According to r2SCAN meta-GGA, MnS₈V₃ (space group No. 186) (300 K) has a lattice thermal conductivity (k_L) of 4.0 W/(m K), an isotopically pure κ_ph of 4.0 W/(m K), a lattice thermal conductivity at a grain size of 100 nm of 2.4 W/(m K), a phononic thermal diffusivity of 2.0 mm²/s, a C_V of 2.03 MJ/(m³ K) and an anharmonic phonon linewidth as a percentage of phonon frequency (weighted by heat capacity) of 2.1.
According to r2SCAN meta-GGA, LiSr3NbO6 (space group R-3c) has a square root of the 1D mean-square displacement of Li at 0 K of 11.9 pm, a square root of the 1D mean-square displacement of Li at 300 K of 22.5 pm, a square root of the 1D mean-square displacement of O at 0 K of 6.4 pm, a square root of the 1D mean-square displacement of O at 300 K of 10.5 pm, a square root of the 1D mean-square displacement of Sr at 0 K of 3.9 pm and a square root of the 1D mean-square displacement of Sr at 300 K of 8.0 pm.
At the r2SCAN meta-GGA level, GeLaO₆Sb (space group No. 149) shows a maximum thickness-shear-mode (TSM) coupling coefficient k² of 0.7 %, a largest effective transverse piezoelectric coefficient of a clamped film of 0.39 C/m2 and a maximum piezoelectric energy-harvesting figure of merit (FOM) of 1.1 GPa.
According to r2SCAN meta-GGA, FNSr₂ (space group No. 166) has an averaged Sr self-IFC of 110 N/m, an averaged N self-IFC of 105 N/m and an averaged F self-IFC of 32 N/m.
At the r2SCAN meta-GGA level, K₂C₃O₃N₃H (space group No. 63) shows a clamped-ion dielectric permittivity ε(∞) of 2.63, an ionic permittivity of 3.61, a refraction index of 1.62, a birefringence Δn of 0.292, a sub-bandgap reflectance of 0.056 and an electronic polarizability of 12.5 Å³ per formula unit.
According to r2SCAN meta-GGA, Cu₂HK₃O₁₄P₄ (space group No. 2) has a ΔE_f of -2.11 eV atom⁻¹.
At the r2SCAN meta-GGA level, SSiZr (space group No. 129) shows a Zr-projected mean phonon frequency of 189 cm-1, a Si-projected mean phonon frequency of 304 cm-1 and a S-projected mean phonon frequency of 275 cm-1.
At the HSE06 + SOC level, electrons in the conduction band of monoclinic AgO shows a thermopower S with 1e+18 carriers/cm³ at 300 K of -596 μV K⁻¹, a thermopower S with 1e+19 carriers/cm³ at 300 K of -398 μV K⁻¹, a thermopower S with 1e+20 carriers/cm³ at 300 K of -203 μV K⁻¹ and a thermopower S with 1e+21 carriers/cm³ at 300 K of -50 μV K⁻¹.